W_In in indium mononitride (+3 charge state, 1 × 10²⁰ defects per cm³, excluding phonon scattering by free carriers) was studied in r²SCAN + T-matrix and Boltzmann transport (remark: this method missed its lab check on dopants that give free carriers; the defect's scattering is probably a little low), where its average defect scattering rate of 0.5 THz phonons from the force-constant difference alone equals 0.019 ns⁻¹, its average defect scattering rate of 1 THz phonons from the force-constant difference alone equals 0.34 ns⁻¹, its average defect scattering rate of 1.5 THz phonons from the force-constant difference alone equals 2.1 ns⁻¹, its average defect scattering rate of 2 THz phonons from the force-constant difference alone equals 8.8 ns⁻¹, its average defect scattering rate of 3 THz phonons from the force-constant difference alone equals 64 ns⁻¹ and its average defect scattering rate of 4 THz phonons from the force-constant difference alone equals 84 ns⁻¹.